[r2SCAN meta-GGA] a-InGaZnO4 (cooling rate 3 K/ps), O atom (bonded to 2 In and 2 Zn; 2.32 Å from the defect) at an O vacancy (charge +2; the missing O was bonded to 2 In, 1 Ga and 1 Zn; nearest metals Zn at 2.0 Å, In at 2.4 Å, Ga at 2.6 Å, In at 2.8 Å and Zn at 3.2 Å) (remark: such values missed their lab check; a learned potential made the glass): nuclear quadrupole coupling constant C_Q of ¹⁷O = -3.79 MHz, quadrupolar asymmetry = 0.18
[B3LYP-D4/C-PCM with no outer waters] aqueous [Ru(C6H4N3)(H2O)5]⁺ ion, octahedral, singlet, ligand bound by 1 ring N; ligand, in any protonation state: benzotriazole: highest harmonic frequency = 3818 1/cm
[GGA-PBEsol] Y+Nb co-substituted HfO2 with the tetragonal P42/nmc structure (cation-site fractions: 6.25% Y, 6.25% Nb), epitaxially strained to the (001) plane of the polar phase at 0% biaxial strain, in its own lowest-energy orientation, single Hf28Y2Nb2O64 SQS (remark: not checked against measurements; the tetragonal cell is distorted, and is tetragonal only on average): pseudocubic lattice parameter, shortest axis = 5.029 Å, intermediate pseudocubic lattice constant = 5.066 Å, longest pseudocubic lattice parameter = 5.236 Å
[HSE06 on r2SCAN geometries] amorphous InGaZnO_x (In/Ga/Zn molar ratio 2/1/2), O atom (bonded to 1 In and 3 Zn; 3.69 Å from the defect) at interstitial H (charge -1; as a hydroxyl; nearest metals Zn at 2.4 Å, In at 2.5 Å, Zn at 2.7 Å, Zn at 2.7 Å and In at 2.9 Å) (remark: such values missed their lab check; a learned potential made the glass; metals trap two of the electrons, and in HSE06 such forms are almost never as stable as charge +1; includes a lasting rearrangement of the glass): nuclear quadrupole coupling constant C_Q of ¹⁷O = -2.47 MHz
[rev-vdW-DF2] Ru(C6H6)(chd) adsorbed on Ru(0001) precovered with 7.5 H per nm², 1.59 nm² cell, chd: 1,3-cyclohexadiene (remark: this method missed its lab check on clean surfaces): energy of adsorption (negative = exothermic) = -1.61 eV, E_ads − E_ads(clean surface), positive if weaker = 0.15 eV
[binary-encounter-Bethe (BEB) theory on Hartree-Fock orbitals with an ωB97M-V threshold] gaseous Ru(CO)4(PF3), name: tetracarbonyl(trifluorophosphine)ruthenium (remark: not checked against measurements; Hartree-Fock's electronic state may differ from DFT's): Maxwellian electron-impact ionization rate coefficient at Te = 2 eV = 3.8e-16 m³/s, Maxwellian electron-impact ionization rate coefficient at Te = 3 eV = 2.6e-15 m³/s, Maxwellian electron-impact ionization rate coefficient at Te = 5 eV = 1.7e-14 m³/s, Maxwellian electron-impact ionization rate coefficient at Te = 10 eV = 9.7e-14 m³/s
[detailed balance with unit sticking on rev-vdW-DF2] acetylacetone (Hacac) adsorbed on the Mo(110) surface, Hacac: acetylacetone (enol) (remark: this method missed its lab check on binding energies): log10 k_des(200 °C) in s⁻¹ = -7.6, log10 k_des(300 °C) in s⁻¹ = -2.8, log10 k_des(400 °C) in s⁻¹ = 0.5
[DLPNO-CCSD(T)/CBS//B3LYP-D4 plus ωB97M-V/SMD solvation] Ge-N bond breaking at the oxidized surface of germanium nitride (modeled by the cluster Ge(OH)3-NH2) by an aqueous F⁻ etchant, associative pathway, 3 additional explicit waters, etchant concentration 1 mol/L (remark: this method missed its lab check): ΔG‡ at 25 °C (maximum rise in G from the reactants or any prior minimum) = 52.3 kJ/mol, log₁₀(k_TST/s⁻¹) per bond (25 °C, [etchant] = 1 M) = 3.6
[PBEsol ΔSCF on r2SCAN geometries] zinc-blende InP [F-43m], interstitial O, charge 0, atom: P with 1 O at 1.58 Å and 3 In at 2.53 to 2.55 Å, 1.6 Å from the defect (remark: such values missed their lab check, which had only other elements; one k-point can split like atoms by about 0.3 eV): P 2p core-level binding energy shift from the defect-free crystal = 0.95 eV
[r2SCAN meta-GGA] unsaturated Si bond (backing atoms Ge, Ge, O) in the vicinity of the boundary between HfO2/SiO2 and Si0.75Ge0.25(001) constrained to the Si in-plane lattice parameter, 0.4 Å into the Si0.75Ge0.25 from interface 4, the lower (001) face of Si0.75Ge0.25 against SiO2, total charge 0, reaction: Si-H + NH3 → Si-NH2 + H2 (remark: one path at one site in one model; the products have a lower arrangement; not checked against measurements): final-state energy EFS measured from the neutral passivated site and gas-phase NH3 at infinite separation = -0.17 eV
[rev-vdW-DF2] SiN(CH3)2* on Si-terminated Mo5Si3(110): nearest surface Mo distance from adsorbate Si = 2.42 Å, shortest Si_ads–Si_surf distance = 2.78 Å, C–N bond length in the adsorbate = 1.46 Å, N–Si bond length in the adsorbate = 1.71 Å
[scalar-relativistic r2SCAN] isolated system of one neutral zirconium atom and one neutral tin atom, lowest electronic state found, unrestricted calculation (remark: spin-contaminated, so the true ground state's may differ): Nα − Nβ at R = 0.45 Å = 0.00
[r2SCAN+rVV10] amorphous HfSiO4, one H2 molecule, at one cell's bottleneck, in a ring of 3 Hf, 2 Si and 5 O atoms, centred 2.06 Å from the nearest atom of the undisturbed glass, closest contact H to O 2.22 Å (remark: a learned potential made the glass; the top is approximate, as no saddle converged): hop distance over the barrier = 5.5 Å, largest net atomic displacement in the glass network on barrier crossing = 0.1 Å, single-hop migration barrier from the shallower site (coarser settings) = 0.37 eV, single-jump Ea from the more stable side (coarser settings) = 0.62 eV
[transition-state theory on r2SCAN+rVV10] a-HfO2 (6.7 OH/nm²), reaction Hf(NMe2)4 → HfC8H24N4(H)* (in which the surface's O-H bond parts, with what it took from the surface in brackets; Hf(NMe2)4 = tetrakis(dimethylamido)hafnium) at a full inhibitor layer of 2,2,6,6-tetramethyl-3,5-heptanedione (enol) (bound by Hthd + OH* → C11H19O2* + H2O; 1.7 per nm²), in-plane cell area 1.19 nm², pressure of the gas 10 Pa (remark: not checked against measurements; one patch of a glass that a learned potential made; with estimated vibrations): Arrhenius parameter Ea for the rate constant from the adsorbed state at 250 °C = 1.53 eV, log10 of the prefactor of the reaction from the adsorbed state in s⁻¹ at 250 °C = 10.0, log10 of the first-order rate constant for reaction of the adsorbed species, in s⁻¹, at 250 °C = -4.8, log kb (base 10, backward reaction, s⁻¹) at 250 °C = 2.4, log10 of the forward rate per site in s⁻¹ at 250 °C, ignoring the reverse reaction = -14.6
[B3LYP-D4/C-PCM] third transition state in the aqueous cleavage of the Si-O bond of SiF3-OSiH3 (a cluster model of SiO2) by F⁻, 3 further explicit waters, etchant at 1 mol/L, associative path; at this point: 3 H transfers: distance between the central Si and the leaving O = 1.813 Å, magnitude of the imaginary vibrational frequency = 527 1/cm
[HSE06 hybrid DFT] an O vacancy near the interface of amorphous HfO2 on amorphous In3GaZn2O8, 4.4 Å into the amorphous HfO2 from interface 1, at a site bonded to 3 Hf (remark: one site in one model; one charge is only metastable; the defect moves or rebonds away from this site; not converged with the cell's size; a lower structure may be missing; this method missed its lab check; includes rebonding): mass-weighted displacement ΔQ between charge states +2 and 0 = 15.8 amu^½ Å